DFT results

the reaction Ru(C6H6)(tmm)* → Ru(cyclo[CCHCHCHCHCH])(tmm)* + H* on Ru(0001) precovered with 10.1 O per nm², 1.59 nm² cell, tmm: trimethylenemethane / r2SCAN+rVV10//rev-vdW-DF2 (remark: the same calculation in rev-vdW-DF2 missed its lab check on clean surfaces' barriers) / activation energy (E_a) relative to the adsorbed reactant state: 1.00 eV / E_TS(covered) − E_TS(clean), both relative to the gas phase: 1.02 eV
an O vacancy near the interface of nitrided SiO2 on the polar faces of 4H-SiC, 0.6 Å into the amorphous SiO2 from interface 2, the C face, (000-1), of 4H-SiC against nitrided SiO2, total charge 0, reaction: Si-C + H2 → Si-H + H-C / RPBE (remark: one path at one site in one model; may include a change elsewhere in the stack; the reactants have a lower arrangement; not checked against measurements) / activation barrier in the forward direction: 1.97 eV / reaction energy (negative = exothermic): -0.25 eV
cation-anion co-doped m-ZrO2 (P21/c), Y on 3.12% of cation sites, Cl on 1.56% of anion sites, no applied stress, one SQS realization with cell contents Zr31YO63Cl / r2SCAN / average clamped static dielectric constant: 20.5 / lowest principal static dielectric constant at constant strain: 17.0 / middle eigenvalue of the static dielectric tensor at fixed strain: 21.3 / ε_max^S (static, largest principal value): 23.3
bare α-Al2O3(0001), reaction Ta(NMe2)5 → Ta(NMe2)4* + NMe2* (dissociative adsorption), computational cell spanning 1.37 nm^2 / r2SCAN+rVV10 / ΔZPE (adsorbed reactants → transition state): -0.06 eV / zero-point energy correction to the transition-state energy relative to the separated reactants: -0.07 eV / ZPE contribution to the adsorption energy of the intact reactant: -0.02 eV / ΔZPE of reaction from the separated reactants to the product: -0.02 eV
amorphous In-Ga oxide (In:Ga = 3:1), In atom (neighbours O at 2.07, 2.11, 2.15, 2.18, 2.26 and 2.40 Å; nearest metal In at 3.16 Å; 3.19 Å from the defect) at interstitial H (charge +1; as a hydroxyl; nearest metals In at 2.5 Å, In at 2.7 Å, In at 2.9 Å, In at 3.2 Å and In at 3.3 Å) / r2SCAN (remark: not checked against measurements; a learned potential made the glass; without the cell's charged background, about 0.2 eV higher per unit of positive charge; with the core hole its sign may differ) / initial-state contribution to the In 1s binding energy shift from the average over In atoms in the defect-free film: 0.03 eV / In 1s binding energy shift without final-state effects, relative to the same atom in the absence of the defect: 0.36 eV
transformation of H2O2 plus AlCl2(NH2)(H2O) into AlCl2(ONH2)(H2O) plus H2O under aqueous conditions, purely implicit solvation in pure water, undissociated molecules at 1 M / LC-ωPBE-D3(BJ)/SMD//B3LYP-D4 (remark: checked against only a few measurements) / Gibbs free energy change for the reaction at 25 °C: -95.6 kJ mol⁻¹
a-In–Ga–Zn–O with cation ratio In:Ga:Zn = 10:1:1, In atom (bonded to 5 O; to 6 O without the defect; 2.66 Å from the defect) at interstitial H (charge +1; as a hydroxyl; nearest metals In at 2.7 Å, In at 2.7 Å, In at 2.9 Å, Zn at 3.1 Å and In at 3.1 Å) / r2SCAN (remark: not checked against measurements; a learned potential made the glass; without the cell's charged background, about 0.2 eV higher per unit of positive charge; with the core hole its sign may differ) / initial-state contribution to the In 1s binding energy shift from the average over In atoms in the defect-free film: -0.09 eV / In 1s binding energy shift without final-state effects, relative to the same atom in the absence of the defect: 0.15 eV
one Ar atom on free-standing monolayer 1H-WS2 with a vacancy of one W and three of its S neighbours (cut from the upper face), at the transition state for permeation / r2SCAN+rVV10 (remark: the defect has reconstructed, with an atom moved to another site) / guest z-position relative to the sheet's mid-plane, positive upward: -0.39 Å / lateral distance from the defect center: 0.49 Å / net atomic charge of Ar from Bader analysis: -0.07 e / nearest-neighbor distance from guest Ar to sheet S: 2.84 Å / nearest-neighbor distance from guest Ar to sheet W: 2.95 Å / hole widening, mean in-plane move of the nearest S atoms away from the penetrating species: 0.61 Å
amorphous In-Ga-Zn oxide (In:Ga:Zn = 3:2:1), O atom (neighbours Zn at 1.93 Å (which has 4 O), Zn at 1.96 Å (5 O), Zn at 1.97 Å (4 O), In at 2.08 Å (5 O)), defect-free, quenched sample 3, 1 eV broadening, energy scale calibrated to ZnO's measured peak / LAK with a full core hole on r2SCAN geometries (remark: not checked against measurements; a learned potential made the glass) / σ_peak (O K-edge absorption, 1st of 3 peaks): 1.02 Mb / maximum cross-section σ_max of O K-edge absorption peak 2 of 3: 0.72 Mb / O K-edge XANES peak cross-section (peak 3 of 3): 0.35 Mb
BiSbTe3 (P2/m, no. 10), Al replacing Sb, chemically ordered alloy / HSE06 (remark: a further charge may be stable; this method missed its lab check) / stable dopant charge state q (the only one): 0.00 e
bare AlN(10-10), band of the antisymmetric C-H stretch of CH3 bonded to N (mixed with the C-H stretch of CH3 bonded to N; the 2nd highest in wavenumber of 3 such; 7 modes per cell) at the reacting site after the step Hf(NMe2)4 → Hf(NMe2)3* + NMe2*, 0.9 nm² cell / PBEsol (remark: the product may have lower forms) / average length of the bonds undergoing the stretching vibration: 1.110 Å
β-Si3N4(0001) with 6.0 F and 6.0 NH per nm², surface F atom (bonded to Si, and to Hf of the adsorbate; level with the adsorbate-free surface's top heavy atom) beside intact adsorbed Hf(OMe)4, adsorption density 0.67 nm⁻² / PBEsol ΔSCF on r2SCAN+rVV10 geometries (remark: its lab check passed, but had no case like this; at best metastable, as a reacted form is lower) / F 1s binding energy (referenced to the vacuum level of the adsorbate-free surface, calibrated to one measured line): 692.21 eV
α-cristobalite SiO2(101) with 4.9 single silanols per nm², band of the bend of CH bonded to two C and Hf (mixed with the C-C stretch of CH bonded to two C and Hf; the highest in wavenumber of 5 such; 2 modes per cell) at the reacting site after the step O-Hf(C5H5)(NMe2)(OH)* + H2O → O-Hf(C5H5)(OH)2* + HNMe2 (earlier: HfCp(NMe2)3 binds at O-H and loses NMe2 as HNMe2, then H2O replaces the grafted group's NMe2 with OH, releasing HNMe2), 1.6 nm² cell / PBEsol (remark: not checked against measurements; the product may have lower forms; rough, from few k-points) / total in-plane IR intensity per cell (both components added): 4.1 km/mol
atomic O on Cl-precovered Ir(111) (7.8 Cl/nm²), periodic surface cell of 1.03 square nanometres / rev-vdW-DF2 (remark: the layer rearranges into a higher form than its reference, and a lower one may exist; the search may have missed a lower arrangement of the layer) / minimum adsorbate–surface O–Ir distance: 2.02 Å
4H-SiC, P replacing Si neighboring O replacing C, 4H polytype, charge +2, Cs symmetry, local vibrational mode: the only one, mostly of atoms other than the defect's P and O, in a phonon gap / PBEsol at r2SCAN's lattice (remark: its lab check passed, but had no case like this) / ω_harm: 710 cm-1
a-In–Ga–Zn–O with cation ratio In:Ga:Zn = 2:1:2, Zn atom (bonded to 4 O; 2.80 Å from the defect) at interstitial H (charge -1; as H on metal; nearest metals In at 1.8 Å, In at 2.2 Å, Ga at 2.7 Å, Zn at 2.8 Å and Ga at 2.9 Å) / r2SCAN (remark: such values missed their lab check; a learned potential made the glass; usually not the lowest form at this charge) / nuclear quadrupole coupling constant C_Q of ⁶⁷Zn: -17.6 MHz / asymmetry parameter of the nuclear quadrupole interaction: 0.79
fluorite CaF2, Y replacing Ca neighboring O replacing F, lowest formation energy configuration for each q / r2SCAN (remark: not checked against measurements) / principal value of the isotropic elastic dipole tensor, P, for q = 0 (positive = expansive): 0.4 eV
rutile (TiO2), Hg replacing Ti, charge -1, spin 1/2, about Ci symmetry, nucleus: Ti with 6 O at 1.91 to 1.99 Å, 3.56 Å from the atom with the most spin, mean of 2 alike / HSE06 (remark: this charge is never the stable one) / principal value of A(⁴⁷Ti) with the smallest magnitude: 0.08 MHz / principal value of A(⁴⁷Ti) with the second-largest magnitude: 0.37 MHz / principal value of A(⁴⁷Ti) with the largest magnitude: -0.75 MHz / core contribution to A_iso(⁴⁷Ti): 0.01 MHz
rutile GeO2, K interstitial / r2SCAN / Bader charge of the K atom in charge state +1: 0.67 e
Ge, H interstitial neighboring substitutional In, at the measured lattice, charge 0, atom: In with 1 H at 1.88 Å and 3 Ge at 2.52 to 2.55 Å, part of the defect / r2SCAN / ground-state q_Bader(In): 0.48 e
interstitial H near the interface of SiO2 on relaxed Si0.25Ge0.75(001), in the Si0.25Ge0.75, 1.8 Å from interface 2, relaxed at charge +1 with bonds to 1 Ge + 1 Si and at charge -1 with bonds to 1 Si / r2SCAN (remark: one site in one model; a metastable level in HSE06; the same calculation in HSE06 missed its lab check) / +1/0 CTL relative to the Si0.25Ge0.75 VBM: 0.01 eV
In vacancy near the Al2O3/As-terminated In0.5Ga0.5As(001) interface, 8.4 Å from interface 2 on the In0.5Ga0.5As side, lower As-terminated In0.5Ga0.5As (001) abutting Al2O3, 4×As coordination / HSE06 (remark: one site in one model; the defect moves or rebonds away from this site; a broken-symmetry spin state; this method missed its lab check) / effective correlation energy U_eff at charge state -1: 0.16 eV
amorphous In-Ga-Zn oxide (In:Ga:Zn = 1:1:2), O atom (neighbours Ga at 1.87 Å (which has 4 O), Zn at 1.90 Å (3 O), Zn at 2.00 Å (4 O), Zn at 2.38 Å (4 O)), defect-free, quenched sample 5, 1 eV broadening, energy scale calibrated to ZnO's measured peak / r2SCAN with a full core hole (remark: such values missed their lab check; a learned potential made the glass) / oxygen K-edge XAS onset (0.25 Mb cross-section threshold): 532.75 eV / normalized first moment of the O K-edge XAS spectrum over 528–548 eV: 538.46 eV / O K-edge XANES peak energy (peak 1 of 2): 535.3 eV / O K-edge XAS peak position (peak 2 of 2): 546.2 eV
amorphous In-Zn oxide (In:Zn = 1:5), Zn atom (bonded to 5 O at 2.00 to 2.17 Å), defect-free, quenched sample 3 / r2SCAN with semicore states (remark: such values missed their lab check; a learned potential made the glass) / nuclear quadrupole coupling constant C_Q of ⁶⁷Zn: 19.0 MHz
baddeleyite-type HfO2, missing O atom neighboring N replacing O, first O site 4-coordinate by Hf, mean 2.20 Å, second O site 4-coordinate by Hf, mean 2.20 Å, spin-only moments 1 μB (charge 0) and 0 μB (charge -1), charge 0 in a higher-lying local minimum / HSE06 (remark: such values missed their lab check) / free-to-bound emission linewidth at 0 K (electron capture in charge state 0): 0.47 eV
InGaZnO4 (P2/m, no. 10), missing Zn atom neighboring Mg replacing Zn, no cation disorder, net spin moment per supercell 1 μB in charge state -1 and 0 μB in charge state -2 / r2SCAN (remark: one charge is never the lowest (negative U); this method missed its lab check) / (1−/2−) charge transition level above the VBM: 0.42 eV / (1−/2−) charge transition level below the CBM: 1.37 eV
a-In–Ga–Zn–O with cation ratio In:Ga:Zn = 2:1:1, O atom (bonded to 2 In, 1 Ga and 1 Zn; 3.88 Å from the defect) at interstitial H (charge -1; as H on metal; nearest metals In at 1.8 Å, Ga at 1.9 Å, Ga at 2.7 Å, Ga at 3.2 Å and In at 3.2 Å) / r2SCAN (remark: not checked against measurements; a learned potential made the glass; the structure isn't a minimum in HSE06; usually not the lowest form at this charge; includes a lasting rearrangement of the glass; without the cell's charged background, about 0.2 eV higher per unit of positive charge; with the core hole its sign may differ) / initial-state contribution to the O 1s binding energy shift from the average over O atoms in the defect-free film: 0.00 eV / O 1s binding energy shift without final-state effects, relative to the same atom in the absence of the defect: -0.08 eV
cubic diamond (C), S–vacancy pair, total magnetic moment 1 μB for q = -1 and 0 μB for q = -2 / HISS + one-dimensional multiphonon theory with HSE06 coupling (remark: other routes probably dominate; such values missed their lab check badly, and real capture can be far faster) / electron-capture cross section of the -1 charge state at 300 K, direct multiphonon process: 8.6e-23 cm²
a single Mg adatom at an A step (with a square microfacet) of Mg(0001) / PBEsol (remark: the same calculation in r2SCAN+rVV10 missed its lab check on barriers) / hop barrier on the terrace at the top of the step: 0.034 eV / hop barrier for an adatom attached at the step's foot, moving along the step: 0.221 eV / step-edge crossing barrier for a downward hop, referenced to the adatom at the upper edge: 0.145 eV / ES barrier for descent by hopping, E_saddle(step) − E_saddle(terrace): 0.083 eV / step-descent barrier by exchange, from the upper step edge: 0.000 eV / ESB for descent by exchange (descent transition state relative to terrace transition state): -0.062 eV
zinc-blende GaP (F-43m), O on P's site next to interstitial H, charge +1, spin 1/2, about Cs symmetry, nucleus: P with 4 Ga at 2.33 to 2.36 Å, 2.33 Å from the atom with the most spin, mean of 2 alike / PBEsol on HSE06 geometries (remark: this charge is never the stable one; the isotropic part lacks core polarization; in a test radical the isotropic part was over 25% off the all-electron value) / ³¹P isotropic hyperfine interaction a_iso: 30.9 MHz / axial hyperfine parameter b of phosphorus-31 (with A∥ = a + 2b): 14.9 MHz
TiGe2(001) surface (Fddd, no. 70), C54 structure, axes b < a < c, 17.5 Å slab, cut between atomic planes 2.19 Å apart, with Ti and Ge outermost on both sides, reconstructed in a cell of 5.04 × 8.63 Å / r2SCAN (remark: the slab may have begun to change phase, so it may depend on the thickness) / WF: 4.48 eV
ZrN (Fm-3m, no. 225), niobium on a zirconium site at a coherent twin boundary on (111) passing through the cation plane / RPBE on r2SCAN geometries (remark: not checked against measurements; the reference site may not be converged) / E_seg at the site nearest the fault plane, negative for binding: -0.049 eV